Calculated properties

cesium dibromoiodide (CsIBr2) [R-3m, No. 166] was studied in HSEsol, where its incompressibility equals 11 GPa.
Within GGA-PBEsol, Ga2Ag3Sr [P6/mmm, No. 191] is found to have an incompressibility of 71 GPa.